Calculated properties

gaseous Fe(OAc)3⁺, triplet, cation of: tris(acetato)iron by ωB97X-D3(BJ) -> shortest Fe-O distance (center to ligand) 1.853 Å, longest Fe-O distance (center to ligand) 1.924 Å, smallest O-Fe-O angle 69 degrees, largest O-Fe-O angle 165 degrees